Computed values

We ran r²SCAN on interstitial H in amorphous In-Ti oxide (In:Ti = 5:1) (charge -1, as a hydroxyl whose O is bonded to In at 2.09 Å, In at 2.13 Å, with the next O 1.72 Å from H) (remark: a learned potential made the glass; this method's wavenumbers just missed their lab check) and found that its harmonic O-H stretching frequency is 3234 cm⁻¹, its O–H bond distance is 0.987 angstrom and its Bader atomic charge of H is 0.62 e.